Calculated properties

CdTe (Pm-3m) was studied in TPSS, where its theoretical band gap equals 0.00 eV. Experiment gives CdTe (zincblende, F-43m) a band gap of 1.56 eV (300 K).

Within DFT-r2SCAN, rhombohedral cadmium copper sulfide (Cd2Cu5S7) (R3m) is found to have a volume of 19.3 Å³/atom.